Simulation summary

DFT-PBEsol predicts that Lu2O3 (Ia-3) has a lattice parameter a of 10.315 Å. When it is measured, a = 10.391 Å.